First-principles data

[Hg(SO4)(OH)(H2O)2]⁻ in aqueous solution (seesaw, singlet, ligand bound by 1 sulfuryl O; ligand, in any protonation state: sulfate) was studied in B3LYP-D4/C-PCM with 12 explicit outer waters, where its mean bond length from Hg to the ligand's sulfuryl O equals 2.083 Å, its mean bond length from Hg to hydroxide equals 2.046 Å, its mean bond length from Hg to water equals 2.683 Å, its number of hydrogen bonds donated to the outer waters equals 5 and its number of hydrogen bonds accepted from the outer waters equals 8.